Simulation summary

Task: estimate the hybrid DFT (HSE06) result for a N vacancy adjacent to an O-on-N antisite in sinoite (Si2N2O) (charge-state-specific ground-state geometry) (remark: the supercell may bias an open shell's anisotropy; not checked against measurements).
Answer: change in charged-state formation energy at E_F = VBM, q = -1, hydrostatic ΔV/V = -1.5% 53 meV, change in charged-state formation energy at E_F = VBM, q = -1, hydrostatic ΔV/V = +1.5% -59 meV, strain-induced shift in formation energy under -2% in-plane biaxial strain on (001), q = -1, E_F = E_VBM 250 meV, strain-induced shift in formation energy under +2% in-plane biaxial strain on (001), q = -1, E_F = E_VBM -328 meV, formation energy change ΔE_form at the VBM for defect charge -1 (uniaxial stress ∥ [100], -1% strain) -20 meV and formation energy change ΔE_form at the VBM for defect charge -1 (uniaxial stress ∥ [100], +1% strain) 5 meV